{"compound": "BaPd", "space_group": "P63/mmc", "method": "r²SCAN", "formation energy from the elements [eV per atom]": -0.59}